Within ωB97M-V/SMD//B3LYP-D4 with no outer waters, [Ti(C₃H₃O₄)₂(OH)₂(H₂O)] in water (distorted octahedral, singlet, ligand bound by 3 carboxyl O, protonated at carboxyl O ×2; ligand, in any protonation state: malonate) is found to have a Wiberg bond order, Ti–carboxyl O (minimum) of 0.28, a highest Ti–O(carboxyl) Wiberg bond order of 0.61, a smallest Wiberg bond order among the Ti–OH bonds of 1.04, a highest WBI among the Ti–OH bonds of 1.13 and a WBI(Ti–OH₂) of 0.25.

Within ωB97M-V/SMD//B3LYP-D4 with no outer waters, [Ti(C₂O₄)₂(OH)₂]²⁻(aq) (distorted octahedral, singlet, ligand bound by 4 carboxyl O; ligand, in any protonation state: oxalate) is found to have a Wiberg bond order, Ti–carboxyl O (minimum) of 0.39, a highest Ti–O(carboxyl) Wiberg bond order of 0.50 and a WBI of the Ti–O(hydroxide) bond of 1.01.

Within ωB97M-V/SMD//B3LYP-D4 with no outer waters, aqueous [Ti(C2H3O2)(OH)3(H2O)] (distorted octahedral, singlet, ligand bound by 2 carboxyl O; ligand, in any protonation state: acetate) is found to have a Wiberg bond order, Ti–carboxyl O (minimum) of 0.30, a highest Ti–O(carboxyl) Wiberg bond order of 0.38, a smallest Wiberg bond order among the Ti–OH bonds of 0.97, a highest WBI among the Ti–OH bonds of 1.00 and a WBI(Ti–OH₂) of 0.23.